r²SCAN+rVV10 run on hexagonal CaBaAs₂ (space group P6̄m2) finished: shear modulus = 26.3 GPa, Young's modulus = 65.8 GPa, Poisson's ratio ν = 0.25, ρ_calc = 4.37 g cm⁻³, modulus of hydrostatic compression = 44.1 GPa, universal elastic anisotropy (AU) = 0.12
r²SCAN+rVV10 run on monoclinic SrTeS₃ (space group P2₁/m) finished: 5s orbital population per Te atom (occupied states) = 1.9, mean energy of the filled tellurium 5s states measured from the valence band edge = -11.47 eV, 5p orbital population per Te atom (occupied states) = 3.0, 3p orbital population per S atom (occupied states) = 4.9, mean energy of the filled sulfur 3p states measured from the valence band edge = -2.35 eV
r²SCAN run on Eu2NiH6 (space group I4/mmm) finished: 5d orbital population per Eu atom (occupied states) = 1.6, Eu 5d-band center vs. EF (occupied states) = -4.22 eV, 4f orbital population per Eu atom (occupied states) = 6.8, Eu 4f-band center vs. EF (occupied states) = -0.28 eV, 3d orbital population per Ni atom (occupied states) = 8.8, Ni 3d-band center vs. EF (occupied states) = -2.42 eV
r²SCAN run on tetragonal NiNb₄Si (space group P4/mcc) finished: magnitude of the Ni quadrupole coupling constant = 12.0 MHz, highest-frequency Ni NQR line = 5.98 MHz, EFG Vzz (Si) = 3.69 ×10²¹ V/m², ηQ(Si) = 0.00